Q: What does HSE06@PBE give for monoclinic ordered Si2.5Ge0.5N4 (space group Cc, no. 9) (+6.75% shear strain between [001] and [010])?
A: The theoretical energy band gap is 5.5 eV.

Q: What does PBEsol give for BiRuFe2O6 (space group R3) (remark: not the ground state; doubtful: the run may have ended in a false, metastable or unconverged electronic or spin state)?
A: The mean density of states in a window of roughly ±0.2 eV centred on EF is 0.836 states/eV per atom, the DOS spin polarization near EF is -31.88 % and the maximum spin magnetic moment on a single atom is 3.325 μB.

Task: estimate the PBE result for orthorhombic Mo1 Nb1 Se8 W2 (space group Pmm2, no. 25) (+1.5% biaxial strain in the (010) plane, other dimensions held) (remark: doubtful: the average over energy may be far from the value at the Fermi level itself, and can even change the other way).
Answer: mean density of states in a window of roughly ±0.4 eV centred on EF 0.252 states/eV per atom

Q: What does PBE give for tetragonal O4 Rh1 Sr2 (space group I4/mmm, no. 139) (at 6 GPa)?
A: The length of lattice vector a is 3.872 Å, the lattice parameter c is 12.55 Å, the density is 6.038 g/cm3, the mean nearest-neighbour distance is 2.099 Å, the minimum first-shell distance around Rh is 1.936 Å and the longest center-to-vertex distance in the Rh coordination polyhedron is 2.049 Å.
In experiments on O4 Rh1 Sr2 (K2NiF4 type, I4/mmm) at ambient pressure, a = 3.85, c = 12.9 Å (sample not phase-pure, X-ray diffraction).

Task: estimate the PET-MAD-S 1.6 (machine-learned potential) result for W2MoN3 (space group P-6m2) (-2% biaxial strain in the (0001) plane).
Answer: E_strained − E_unstrained 15.13 meV atom⁻¹ and mean in-plane stress σ∥ (positive = tensile) -13.10 GPa

Task: estimate the PBE result for rhombohedral ordered Zr0.4Ti0.6N (space group R-3m, no. 166) (-1% biaxial strain in the (0001) plane).
Answer: mean density of states in a window of roughly ±0.2 eV centred on EF 0.407 states/eV per atom, E_strained − E_unstrained 3.120 meV atom⁻¹ and mean in-plane stress σ∥ (positive = tensile) -4.539 GPa

Task: estimate the HSE06 result for a sheet of SnSTe (remark: doubtful: this k-mesh is coarse for a metal).
Answer: vacuum work function 5.1 eV

Q: What does LDA give for NiAs-type CoSb?
A: The mean density of states in a window of roughly ±0.2 eV centred on EF is 0.609 states/eV per atom and the average band velocity magnitude at EF is 5.364 10⁵ m/s.